r2SCAN+rVV10 predicts that half-Heusler NiTmSb (remark: 4f moments left out) has a total magnetic moment per atom of 0.00 μB per atom.
DFT (r2SCAN) gives Ag2BeS4Si (space group Pc) a formation energy from the elements of -0.66 eV per atom.
DFT (r2SCAN) predicts that a V$_{Ga}$ (q = 0) center in triclinic Ga$_{27}$As$_{25}$N$_2$ (space group P1) (Ga-rich regime) has a defect formation enthalpy ΔH$_f$ of 3.38 eV.
DFT (r2SCAN) gives the (1 1 0) surface plane of tetragonal GaSr$_2$SbO$_6$ (space group I4/m) a γ$_{surf}$ of 1.39 J/m^2.
DFT (r2SCAN) predicts that the (1 1 1) surface plane of tetragonal BaS$_3$ (space group P$\bar{4}$2$_1$m) has a γ$_{surf}$ of 0.40 J/m^2.
DFT (r2SCAN) gives tetragonal Al$_3$Ga$_2$ZnTa$_2$ (space group P$\bar{4}$m2) a calculated band gap of 0.00 eV.
DFT (r2SCAN) predicts that orthorhombic CdAgAsO$_4$ (space group Fdd2) has a total magnetic moment per atom of 0.00 μB per atom.
r2SCANh predicts that Zr8O8TeSe7 (space group R3) has a formation energy from the elements of -2.60 eV per atom.
DFT (LDA) predicts that V5Ga2C3 (space group R-3m) has a calculated band gap of 0.00 eV.
DFT (r2SCAN) predicts that monoclinic InAu$_{11}$Ba (space group C2/m) (remark: −0.28 eV and −0.22 eV on other faces) has an adsorption energy E$_{ads}$ of H at the r2SCAN level of -0.42 eV.
HSE06+TS predicts that trigonal Mo$_2$ZrO$_8$ (space group P$\bar{3}$m1) (scheme: MBD-FI, parts: layers) has an exfoliation energy from HSE06 with the Tkatchenko–Scheffler correction of 39.2 meV/Å^2.
DFT-PBEsol predicts that the (21$\bar{3}$1) surface plane of hexagonal In$_3$CuZr$_5$ (space group P$\bar{6}$2m) has a γ$_{surf}$ of 1.73 J/m^2.
DFT (r2SCAN) gives orthorhombic Co$_2$Y$_5$Te$_2$ (space group Cmcm) a maximum on-site magnetic moment of 1.44 μ_B, a spontaneous magnetization of 0.01 T, a magnitude of the spin polarization at the Fermi level of 5 % and an energy of the lowest non-ferromagnetic order relative to the ferromagnetic state of 4 meV per magnetic atom.
HSE06, as a correction to r2SCAN+rVV10 gives the (2 0 $\bar{1}$) surface plane of monoclinic K$_2$NiN$_4$O$_{12}$ (space group Cc) (remark: from the mean of two faces 0.8 eV apart) a HSE06-calculated ionization energy (IE) of 8.31 eV and a hybrid-functional (HSE06) electron affinity at the most stable facet of 3.41 eV.
r2SCAN+rVV10 gives a N$_{i}$ center in orthorhombic Zn$_4$CdTe$_4$Se (space group Imm2) a binding energy of a single interstitial N atom of -3.23 eV, a relaxation volume of one N interstitial of 8.1 Å^3 and a change in total magnetization of the cell upon insertion of one N atom of 1 μ_B.
DFT (r2SCAN) predicts that orthorhombic Ir$_3$CrCs$_{12}$F$_{28}$ (space group Immm) (remark: the magnetic order is undecided) has a total magnetic moment per atom of 0.02 μB per atom.
RPA on RPBE's orbitals, for r2SCAN+rVV10's lowest face predicts that orthorhombic NbHfB$_2$ (space group Amm2) has a surface energy in the random phase approximation of 2.82 J/m^2.
DFT (r2SCAN) predicts that orthorhombic Sn$_{15}$AlCu$_{48}$ (space group Fmm2) has a formation energy from the elements of 0.02 eV per atom.
DFT (r2SCAN) predicts that monoclinic ScTl$_3$Se$_3$ (space group P2$_1$/m) has a mass density of 7.04 g/cc, a formation energy ΔE$_{cp}$ relative to the most competing phases of -2 meV/atom and a cohesive energy (E$_{coh}$) of 3.58 eV per atom.
DFT-PBEsol predicts that the (1 3 0) surface plane of monoclinic GaZn$_2$Ba$_3$ (space group C2/c) has a γ$_{surf}$ of 0.52 J/m^2.
HSE06+D3 gives orthorhombic HfGeTe$_4$ (space group Cmc2$_1$) a formation energy from the elements of -0.57 eV per atom.
DFT (r2SCAN) predicts that triclinic Ga$_2$Pd$_{13}$ (space group P$\bar{1}$) has a V/N of 14.8 Å3/atom.
r2SCAN+rVV10 predicts that tetragonal Cd$_5$TeSe$_4$ (space group I$\bar{4}$) has a V/N of 29.6 Å3/atom.
r2SCANh predicts that triclinic SnZn$_{16}$Ge$_8$Si$_7$N$_{32}$ (space group P1) has a calculated band-gap energy (incl. SOC) of 3.69 eV, a mass density of 5.68 g/cc and a formation energy ΔE$_{cp}$ relative to the most competing phases of 13 meV/atom.
hybrid DFT (HSE06) gives rhombohedral Ca$_3$B$_2$O$_6$ (space group R$\bar{3}$c) a calculated minimum direct energy gap of 6.76 eV.
DFT (r2SCAN) gives the (10$\bar{1}$1) surface plane of rhombohedral Sn$_2$Nb$_3$Ti$_3$ (space group R32) (remark: on (10−11), next to Ti) a r2SCAN H$_2$O* dissociation barrier of 0.24 eV and a r2SCAN saddle-point energy for H$_2$O dissociation of -0.659 eV.
hybrid DFT (HSE06) predicts that tetragonal BeCd$_3$Te$_4$ (space group I$\bar{4}$2m) has a calculated band gap of 1.98 eV.
r2SCAN+rVV10 gives monoclinic Ag$_2$TlNa$_3$O$_6$ (space group C2/m) a V/N of 12.8 Å3/atom.
a hydrogen-like model (on r2SCAN's band mass) gives As on Si's site in Ga2SiTe (space group I-42d) (remark: a hydrogen-like estimate) a HSE06 donor ionization energy of 0.01 eV and a HSE06 depth of the defect's deepest level from the nearer band edge of 0.01 eV.
DFT (r2SCAN) gives interstitial He in ZrTi5N4 (space group C2/m) a binding energy of a single interstitial He atom of -2.72 eV, a relaxation volume of one He interstitial of 4.0 Å^3 and a change in total magnetization of the cell upon insertion of one He atom of 0.00 μ_B.
r2SCAN+rVV10 predicts that BaAg2GeS4 (space group I-42m) has an elongation of the equilibrium crystal habit of 1, a particle flatness (Wulff model) of 1.006, a percentage of total facet area from the dominant form in the equilibrium morphology of 39 %, a Wulff-averaged surface energy of 0.55 J/m^2, a nanoparticle formation energy (size 5 nm) of -0.830 eV per atom and an ECS sphericity of 0.91.
G₀W₀@r2SCAN (with r2SCAN's spin-orbit coupling added) predicts that eulytite-type Bi$_4$Ge$_3$O$_{12}$ has a calculated minimum direct band gap (G0W0+SOC) of 5.22 eV and a calculated G0W0+SOC direct–fundamental gap difference of 0.05 eV.